LAK on r2SCAN geometries gives a Ga atom (neighbours O at 1.81, 1.81 and 1.85 Å; H at 1.65 Å; nearest metal In at 2.95 Å; 1.65 Å from the defect) at an O vacancy holding one H (charge -1; as H on metal; the missing O was bonded to 2 In and 1 Ga; nearest metals Ga at 1.9 Å, In at 2.0 Å, In at 3.1 Å, Zn at 3.1 Å and In at 3.8 Å) in amorphous InGaZnO4 of low density (4.75 g/cm³) (remark: such values missed their lab check; a learned potential made the glass; it may ionize in a larger cell; metals trap two of the electrons, and in HSE06 such forms are almost never as stable as charge +1) a gallium-71 quadrupolar coupling C_Q of 13.2 MHz and an EFG asymmetry parameter η of 0.22.